DFT results

Task: estimate the HSE06 result for Cu2SnSiO6 (Pmm2, No. 25) (+0.75% shear, axes [100] and [010]) (remark: not the ground state).
Answer: lowest Γ-point phonon frequency excluding acoustic modes (imaginary reported as negative) 22.60 cm⁻¹

Q: What does r²SCAN+D3(BJ) give for ordered PtS1.5Te0.5 (P3m1, No. 156) (+3% (0001) biaxial strain, out-of-plane dimension fixed)?
A: The lowest Γ-point phonon frequency excluding acoustic modes (imaginary reported as negative) is 29.45 cm⁻¹.

Q: What does SevenNet-0 (machine-learned potential) give for CuHg2InSe4 (I-4, No. 82) (+1% (001) biaxial strain, out-of-plane dimension fixed)?
A: The lowest Γ-point phonon frequency excluding acoustic modes (imaginary reported as negative) is 26.18 cm⁻¹.

Q: What does vdW-DF-C09 give for MgTi2O4 (Fd-3m) (+2% uniaxial strain along [001])?
A: The lowest Γ-point phonon frequency excluding acoustic modes (imaginary reported as negative) is 167.7 cm⁻¹.

Task: estimate the PET-OMAD-S (machine-learned potential) result for B1 InN ((110) biaxial strain, ε = -2.4%).
Answer: lowest Γ-point phonon frequency excluding acoustic modes (imaginary reported as negative) 289.6 cm⁻¹

Task: estimate the Stillinger-Weber (force field) result for ordered Cd0.6Hg0.4S (R3m, No. 160) (under uniaxial strain of -3% in the [0001] direction).
Answer: lowest Γ-point phonon frequency excluding acoustic modes (imaginary reported as negative) 40.82 cm⁻¹

Task: estimate the PBEsol result for BeZn5SSe5 (Pm, No. 6) (0.5 GPa).
Answer: lowest Γ-point phonon frequency excluding acoustic modes (imaginary reported as negative) 48.94 cm⁻¹, average high-frequency dielectric constant 6.952 and zero-frequency electronic refractive index (directional average) 2.637

Task: estimate the r²SCAN+D3(BJ) result for NbS2IBr (P-1, No. 2).
Answer: lowest Γ-point phonon frequency excluding acoustic modes (imaginary reported as negative) 63.17 cm⁻¹

Task: estimate the HSE06 result for ordered Sn0.5Ge0.5O2 (Pmmm, No. 47) (under uniaxial strain of +4.5% in the [100] direction).
Answer: lowest Γ-point phonon frequency excluding acoustic modes (imaginary reported as negative) 98.03 cm⁻¹

Q: What does HISS give for Mn4GaC (I422) (remark: not the ground state; doubtful)?
A: The lowest Γ-point phonon frequency excluding acoustic modes (imaginary reported as negative) is -655.5 cm⁻¹.

Q: What does SevenNet-l3i5 (machine-learned potential) give for CdIn2GeSbAs3 (Cm) (-1.5% uniaxial strain along [010])?
A: The lowest Γ-point phonon frequency excluding acoustic modes (imaginary reported as negative) is 46.89 cm⁻¹.

Task: estimate the HSE06 result for TiMo2Mn (F-43m, No. 216) (in the WMo2Mn lattice).
Answer: lowest Γ-point phonon frequency excluding acoustic modes (imaginary reported as negative) 204.8 cm⁻¹